Calculated properties

When Ti3VO8 in C2/m is calculated with LAK, the net magnetic moment μ is 0.08 Bohr magnetons per atom.